With HSE12s, we obtain for Ga substituting for As (GaAs) (9-fold site) in HfMoAs (P31m) (1-in-9 replacement) an electronic DOS in a window of about ±0.4 eV centered on the Fermi energy of 0.461 states/eV per atom.

With r²SCAN, we obtain for Pd8Ga2Ge (Immm) an electronic DOS in a window of about ±0.4 eV centered on the Fermi energy of 0.401 states/eV per atom.